{"formula": "isolated Cs⁰–W⁰ atom pair", "case": "tungsten projectile, cesium target at rest, energies in the laboratory system, classical scattering by the repulsive branch of the lowest state identified", "xc": "scalar-relativistic r2SCAN", "remark": "not checked against measurements", "nuclear stopping cross section (at 238 eV) [eV Å²]": 686, "nuclear stopping cross section (at 715 eV) [eV Å²]": 1330, "nuclear stopping cross section (at 2383 eV) [eV Å²]": 2520, "nuclear stopping cross section (at 7150 eV) [eV Å²]": 4240}
{"formula": "clean Si(001)-(2×1) surface", "case": "band of the Si-Si stretch of Si bonded to three Cl and Si (mixed with the symmetric Si-Cl stretch of Cl bonded to Si; one mode per cell) at the reacting site after the step SiHCl3(g) → SiCl3* + H* (at the two atoms of one dimer (bare Si and bare Si)), 2.4 nm² surface cell", "xc": "DFT (PBEsol)", "remark": "not checked against measurements; the product may have lower forms", "infrared intensity (per cell, field normal to the surface) [km/mol]": 12}
{"formula": "4H-CSi", "case": "pair made of Al substituting for Si and a C interstitial (Al_Si–C_i), 4H polytype, charge 0, spin 1/2, on the quasi-cubic site of Si, about Cs symmetry, nucleus: Si with 4 C at 1.80 to 1.86 Å, 1.8 Å from the atom with the most spin, mean of 2 alike", "xc": "HSE06 hybrid DFT", "remark": "the isotropic part lacks core polarization", "isotropic ²⁹Si hyperfine coupling a [MHz]": -87.4, "axial ²⁹Si hyperfine coupling b (A∥ = a + 2b) [MHz]": -11.7}
{"formula": "clean Mo(110) surface", "case": "full inhibitor layer of aniline (bound by aniline → C6H6N* + ½ H2), 1.54 nm² periodic slab, molecular surface concentration 2.6 nm⁻²", "xc": "r2SCAN+rVV10", "diameter of the widest opening once the most weakly held molecule is removed [Å]": 4.7, "fraction of the surface covered by the molecules' van der Waals spheres": 0.93, "diameter of the widest opening [Å]": 1.1, "mean height of the molecules' top atoms above the surface [Å]": 2.8}
{"formula": "glassy InGaZnO4", "case": "O atom (bonded to 2 In, 1 Ga and 1 Zn; 3.26 Å from the defect) at an O vacancy (charge +2; the missing O was bonded to 1 In, 1 Ga and 1 Zn; nearest metals Zn at 2.3 Å, In at 2.6 Å, Ga at 2.7 Å, Zn at 3.2 Å and In at 3.4 Å)", "xc": "LAK on r2SCAN geometries", "remark": "such values missed their lab check; a learned potential made the glass", "quadrupole coupling C_Q of ¹⁷O [MHz]": -1.26}
{"formula": "amorphous Ga-Zn oxide (Ga:Zn = 5:1)", "case": "O atom (bonded to 2 Ga and 1 Zn; 3.69 Å from the defect) at interstitial H (charge +1; as a hydroxyl; nearest metals Ga at 2.5 Å, Ga at 2.5 Å, Zn at 2.6 Å, Zn at 2.9 Å and Ga at 3.1 Å)", "xc": "r2SCAN meta-GGA", "remark": "not checked against measurements; a learned potential made the glass; without the cell's charged background, about 0.2 eV higher per unit of positive charge; with the core hole its sign may differ", "initial-state O 1s binding-energy shift (relative to its element's mean in the defect-free film) [eV]": -0.33, "initial-state O 1s binding-energy shift (relative to the same atom without the defect) [eV]": 0.09}
{"formula": "amorphous indium-gallium oxide (3:1 In:Ga)", "case": "O atom (bonded to 3 In; 1.81 Å from the defect) at interstitial H (charge -1; as a hydroxyl; nearest metals In at 2.5 Å, In at 2.5 Å, In at 2.8 Å, In at 3.0 Å and In at 3.1 Å)", "xc": "r2SCAN meta-GGA", "remark": "not checked against measurements; a learned potential made the glass; it may ionize in a larger cell; metals trap two of the electrons, and in HSE06 such forms are almost never as stable as charge +1; includes a lasting rearrangement of the glass; without the cell's charged background, about 0.2 eV higher per unit of positive charge; with the core hole its sign may differ", "initial-state O 1s binding-energy shift (relative to its element's mean in the defect-free film) [eV]": 0.11, "initial-state O 1s binding-energy shift (relative to the same atom without the defect) [eV]": 0.46}
{"formula": "vacant O site with 2 additional H near the a-SiO2/a-InGaZnO4 interface (model #2)", "case": "within non-crystalline InGaZnO4, 3.2 Å from interface no. 1", "xc": "TASK", "remark": "one site in one model; one charge is only metastable; the glass itself may hold the carrier; the passivant doesn't stay bonded at the defect; the defect moves or rebonds away from this site; includes a wider rearrangement of the stack; an unsure charge correction; its depth differs with its charge; the same calculation in HSE06 missed its lab check", "transition level above valence band of amorphous InGaZnO4 (+4/+3) [eV]": 3.37}